DFT results

bare monoclinic ZrO2(-111), surface Zr atom (bonded to 6 O, and to F of the adsorbate; 1.1 Å below the adsorbate-free surface's top heavy atom) beside intact adsorbed CHF3, coverage 0.75 per nm²
functional: PBEsol ΔSCF on r²SCAN+rVV10 geometries
remark: its lab check passed, but had no case like this; less sure for a transition metal in a compound
Zr 3d5/2 binding energy shift relative to the substrate peak: 0.20 eV